Simulation summary

Within PET-MAD-S 1.6+D3(BJ) (machine-learned potential), NaGeSb [P3m1] is found to have a shear modulus (Hill average) of 18.75 GPa, a Young's modulus (Hill average) of 47.08 GPa, an elastic constant C11 of 76.57 GPa, an elastic constant C12 of 20.71 GPa, an elastic constant C13 of 20.14 GPa and an elastic constant C33 of 34.72 GPa.
Zn5Se2S2Te [Imm2] was studied in PET-OMAD-S+D3(BJ) (machine-learned potential), where its shear modulus (Hill average) equals 28.53 GPa, its Young's modulus (Hill average) equals 75.24 GPa, its highest zone-centre vibration of the computed cell equals 332.8 cm⁻¹, its energy of mixing from Zn5Se4Te and Zn5S4Te in the Imm2 structure equals 3.479 meV/atom, its Poisson's ratio (Hill average) equals 0.319 and its longitudinal speed of sound in a polycrystal equals 4.513 km/s.
Within MACE-MPA-0 (machine-learned potential), NiPt₃Au₄ [R3̄m] is found to have a shear modulus (Hill average) of 43.61 GPa, a Young's modulus (Hill average) of 121.1 GPa, an elastic constant C11 of 268.0 GPa, an elastic constant C12 of 159.1 GPa, an elastic constant C13 of 135.6 GPa and an elastic constant C33 of 240.2 GPa.
Within PET-OMat-S (machine-learned potential), Rb₂PdSSe [Imm2] is found to have a shear modulus (Hill average) of 13.91 GPa, a Young's modulus (Hill average) of 35.84 GPa, a Poisson's ratio (Hill average) of 0.288, a longitudinal speed of sound in a polycrystal of 3.234 km/s, a transverse speed of sound in a polycrystal of 1.764 km/s and an elastic Debye temperature of 191.0 K.
Within MACE-MPA-0 (machine-learned potential), Co3PtN [Pm-3m] is found to have a shear modulus (Hill average) of 106.6 GPa, a Young's modulus (Hill average) of 278.9 GPa, an elastic constant C11 of 382.0 GPa, an elastic constant C12 of 172.8 GPa, an elastic constant C44 of 108.0 GPa and a Poisson's ratio (Hill average) of 0.308.
KRbMg2Bi2 [P4mm] was studied in PET-OMat-S (machine-learned potential), where its shear modulus (Hill average) equals 11.65 GPa, its Young's modulus (Hill average) equals 28.66 GPa, its elastic constant C11 equals 40.81 GPa, its elastic constant C12 equals 8.26 GPa, its elastic constant C13 equals 10.25 GPa and its elastic constant C33 equals 24.29 GPa.
In4Ga3P2As5 [R3m] was studied in GGA-PBEsol, where its shear modulus (Hill average) equals 32.25 GPa, its Young's modulus (Hill average) equals 82.51 GPa, its elastic constant C11 equals 107.8 GPa, its elastic constant C12 equals 39.81 GPa, its elastic constant C13 equals 35.05 GPa and its elastic constant C33 equals 126.0 GPa.
Within GFN1-xTB (tight binding), Sn₈PbSi [I4̄] is found to have a shear modulus (Hill average) of 18.77 GPa, a Young's modulus (Hill average) of 50.91 GPa, an elastic constant C11 of 79.51 GPa, an elastic constant C12 of 46.41 GPa, an elastic constant C13 of 50.51 GPa and an elastic constant C33 of 76.12 GPa.
Within PET-MAD-S 1.6 (machine-learned potential), MgPbF6 [Fm-3m] is found to have a shear modulus (Hill average) of 35.50 GPa, a Young's modulus (Hill average) of 92.55 GPa, an elastic constant C11 of 187.8 GPa, an elastic constant C12 of 23.90 GPa, an elastic constant C44 of 18.67 GPa and a Poisson's ratio (Hill average) of 0.304.
YCd₂PO₆ [R3̄] was studied in SevenNet-l3i5+D3(BJ) (machine-learned potential), where its shear modulus (Hill average) equals 68.11 GPa, its Young's modulus (Hill average) equals 182.3 GPa, its Poisson's ratio (Hill average) equals 0.339, its longitudinal speed of sound in a polycrystal equals 6.615 km/s, its transverse speed of sound in a polycrystal equals 3.269 km/s and its elastic Debye temperature equals 484.3 K.
Within r2SCAN meta-GGA, BaTe [P6₃/mmc] is found to have a shear modulus (Hill average) of 16.07 GPa, a Young's modulus (Hill average) of 40.88 GPa, an elastic constant C11 of 45.20 GPa, an elastic constant C12 of 21.77 GPa and an elastic constant C13 of 16.85 GPa.
Tl₃Ga₃SeS₂Te₃ [P1] was studied in MACE-MPA-0+D3(BJ) (machine-learned potential), where its shear modulus (Hill average) equals 14.70 GPa, its Young's modulus (Hill average) equals 37.55 GPa and its Poisson's ratio (Hill average) equals 0.277.
Within PET-OMat-S (machine-learned potential), MgGa₂Se₂STe [P1] is found to have a shear modulus (Hill average) of 17.85 GPa, a Young's modulus (Hill average) of 44.94 GPa, a highest zone-centre vibration of the computed cell of 314.4 cm⁻¹, an energy of mixing from MgGa2Se3Te and MgGa2S3Te in the P1 structure of 2.730 meV/atom, a Poisson's ratio (Hill average) of 0.259 and a longitudinal speed of sound in a polycrystal of 3.621 km/s.
SrCu₃O₄ [Cmmm] was studied in MACE-MPA-0 (machine-learned potential), where its shear modulus (Hill average) equals 32.18 GPa, its Young's modulus (Hill average) equals 84.31 GPa, its Poisson's ratio (Hill average) equals 0.310, its longitudinal speed of sound in a polycrystal equals 4.772 km/s, its transverse speed of sound in a polycrystal equals 2.504 km/s and its elastic Debye temperature equals 347.2 K.
Hg₄SSe₂Te [P4̄m2] was studied in PET-MAD-S 1.6 (machine-learned potential), where its shear modulus (Hill average) equals 13.52 GPa, its Young's modulus (Hill average) equals 36.87 GPa, its elastic constant C11 equals 69.94 GPa, its elastic constant C12 equals 26.21 GPa, its elastic constant C13 equals 40.12 GPa and its elastic constant C33 equals 54.41 GPa.
MgBe2S3 [Cc] was studied in GGA-PBEsol, where its shear modulus (Hill average) equals 39.31 GPa, its Young's modulus (Hill average) equals 101.5 GPa, its Poisson's ratio (Hill average) equals 0.290, its longitudinal speed of sound in a polycrystal equals 7.594 km/s and its transverse speed of sound in a polycrystal equals 4.128 km/s.